Simulation summary

Task: estimate the r²SCAN ΔSCF on r²SCAN+rVV10 geometries result for a surface Al atom (bonded to 6 Ru and 2 Al, and to O of the adsorbate; level with the adsorbate-free surface's top heavy atom; one of 3 alike) beside reacted O3 (split into 3 × O (on Al and Ru)) on bare RuAl(110) (coverage 1.00 per nm²) (remark: its lab check passed, but had no case like this; its calibration, in a metal, may not carry over; other products may be lower).
Answer: binding energy Eb of the aluminum 2p3/2 level with respect to the Fermi energy after calibration to one experimental line 71.91 eV

Q: What does r²SCAN ΔSCF on r²SCAN+rVV10 geometries give for a surface Al atom (bonded to 6 Ni and 3 Al, and to 2 O of the adsorbate; 0.1 Å above the adsorbate-free surface's top heavy atom) beside reacted H2O2 (split into 2 × OH (on Al and Ni)) on clean NiAl(110) (surface concentration Γ = 1.08 nm⁻²) (remark: its lab check passed, but had no case like this; its calibration, in a metal, may not carry over; other products may be lower)?
A: The binding energy Eb of the aluminum 2p3/2 level with respect to the Fermi energy after calibration to one experimental line is 73.64 eV.

Task: estimate the r²SCAN ΔSCF on r²SCAN+rVV10 geometries result for a surface Al atom (bonded to 2 F and 3 O; 1.5 Å below the surface's top heavy atom) of a-Al₂O₃ (7.2 F/nm²) (remark: its lab check passed, but had no case like this; one small patch, and a learned potential made the glass; the surface is metastable, as it has a lower form; its calibration, in a metal, may not carry over).
Answer: aluminum 2p3/2 ionisation energy referred to the vacuum level and calibrated against one measured line 81.08 eV

Q: What does PBEsol ΔSCF on r²SCAN+rVV10 geometries give for a surface Al atom (bonded to 3 N, and to F of the adsorbate; 0.1 Å above the adsorbate-free surface's top heavy atom; one of 2 alike) beside reacted NF3 (split into N (on N) and 3 × F (on Al)) on clean AlN(101̄0) (surface concentration Γ = 1.08 nm⁻²) (remark: its lab check passed, but had no case like this; its calibration, in a metal, may not carry over; other products may be lower)?
A: The aluminum 2p3/2 ionisation energy referred to the adsorbate-free surface's vacuum level after calibration against a single measured line is 78.08 eV.

Task: estimate the r²SCAN ΔSCF on r²SCAN+rVV10 geometries result for an Al atom (in AlCl2; bonded to 2 Cl, and to Si of the surface) of reacted AlMeCl2 (split into AlCl2 (on Si) and CH3 (on Si)) on bare Si(100), with buckled dimers (p(2×2)) (coverage 0.85 per nm²) (remark: its lab check passed, but had no case like this; its calibration, in a metal, may not carry over; other products may be lower).
Answer: aluminum 2p3/2 ionisation energy referred to the adsorbate-free surface's vacuum level after calibration against a single measured line 79.75 eV